{"formula": "rhombohedral AcBrGeMg", "sg": "#166", "case": "at 0.5 GPa", "xc": "r2SCAN+D3(BJ)", "remark": "without LO-TO splitting", "top zone-centre optical mode [cm⁻¹]": 283}
{"formula": "TiFe2Co2Au", "sg": "Imm2", "case": "-1% biaxial strain in the (001) plane", "xc": "PBEsol", "remark": "doubtful; without LO-TO splitting", "top zone-centre optical mode [cm⁻¹]": 369}